TiCoSi [Pnma]
functional: DFT (PBEsol)
volume per atom: 13 Å^3/atom

ordered MgSe0.4Te0.6 [C2/m]
functional: DFT (r2SCAN)
theoretical largest Eg near the Fermi energy: 1.410 eV
theoretical energy separation between the highest filled and lowest empty states: 1.410 eV

Mg1 Sn1, (100)-cut slab, about 11 Å thick (on the ordered crystal's own axes), with Ca for the outermost Mg
functional: DFT-LDA
mean NN distance: 2.922 Å
out-of-plane distance between the outermost atoms: 9.161 Å
minimum distance d_min from a substitution site to any atom in the rest of the slab: 3.071 Å

rock-salt scandium monobismuthide, (001) slab, 11.9 Å film
functional: BLYP
work function: 3.7 eV

TaNbC [P3m1]
functional: DFT-LDA
density of electronic states g(E) within roughly 0.4 eV on either side of the Fermi level: 0.385 states/eV per atom

tetrataenite (NiFe), (110) slab, 3.5 Å film
functional: DFT (PBEsol)
work function: 4.7 eV

CdSnPSb [R3m], (11-20) surface, 4.4 Å film
functional: PET-OMat-S+D3(BJ) (machine-learned potential)
surface energy γ: 0.5 J/m²

Ba2As2Se5 [P21], neutral Ba interstitial, 36-atom cell, from the pure elements
functional: DFT-LDA
remark: doubtful: it includes the strain energy of another functional's geometry
defect formation energy: -2.3 eV